[PBEsol] tungsten phosphide WP (P6_3/mmc), wurtzite-type initial configuration: product of resistivity and electron mean free path in the ab plane = 8.535 10⁻¹⁶ Ω m², ρλ product along [001] = 6.452 10⁻¹⁶ Ω m², energy relative to the Pnma phase = 733.7 meV per atom
[r²SCAN] Si3C (R3m), at 2.5 GPa (remark: doubtful: the k-mesh, or the interpolation on it, may be too coarse): product of resistivity and electron mean free path in the ab plane = 21.12 10⁻¹⁶ Ω m², ρλ product along [001] = 33.18 10⁻¹⁶ Ω m²